{"formula": "(110)-oriented NiAlGe surface", "sg": "F-43m, #216", "case": "slab thickness = 3.9 Å", "xc": "DFT (PBEsol)", "remark": "doubtful", "WF [eV]": 4.71}
{"formula": "(010)-oriented Y6Bi5Te surface", "sg": "C2/m, #12", "case": "slab thickness = 13.2 Å", "xc": "DFT (PBEsol)", "WF [eV]": 3.81}
{"formula": "Y2Pt6Al", "case": "(001)-cut slab, thickness ≈ 12 Å, indices referred to the ordered cell", "xc": "DFT (PBEsol)", "WF [eV]": 4.78}
{"formula": "RhSn2", "sg": "I4/mcm", "case": "(101) surface, 6.4 Å film", "xc": "DFT (PBEsol)", "WF [eV]": 4.37}
{"formula": "(110)-oriented CaAuZn3 surface", "sg": "Cmcm, #63", "case": "slab thickness = 20.5 Å", "xc": "DFT-LDA", "WF [eV]": 3.64}
{"formula": "TaAuAg", "case": "(110)-cut slab, ~8 Å thick, outermost Ag replaced by Cu", "xc": "r2SCAN meta-GGA", "WF [eV]": 4.38}
{"formula": "Ag2CuSbTe4", "sg": "I-42m", "case": "(100) surface, 12.4 Å film", "xc": "DFT (PBEsol)", "WF [eV]": 4.87}
{"formula": "V5Cr3", "case": "(110) film, about 8 Å thick", "xc": "DFT (PBEsol)", "WF [eV]": 4.83}
{"formula": "Nb5Mo4", "sg": "P-3m1", "case": "(0001) surface, 8.3 Å film", "xc": "DFT (PBEsol)", "WF [eV]": 3.84}
{"formula": "GaAl3N3Sb", "case": "neutral Sb vacancy (VSb) in a sheet, 32 atoms per supercell", "xc": "r2SCAN+D4", "remark": "doubtful", "WF [eV]": 4.45}
{"formula": "(110)-oriented FeCoAl2 surface", "sg": "Fm-3m, #225", "case": "slab thickness = 10.0 Å", "xc": "DFT (PBEsol)", "WF [eV]": 4.86}
{"formula": "BaAgCuSb2", "case": "(100)-cut slab, thickness: approx. 7 Å, indexing: ordered cell, substitution: Co for outermost Cu", "xc": "HISS", "remark": "doubtful", "WF [eV]": 4.03}